1. PdSeS (100) (Pca21, no. 29), film 8.5 angstroms in thickness: PBEsol avg. NN distance r_NN 2.278 Å, extent of the slab's atomic coordinates along the surface normal 6.834 Å, closest atom–atom distance 2.219 Å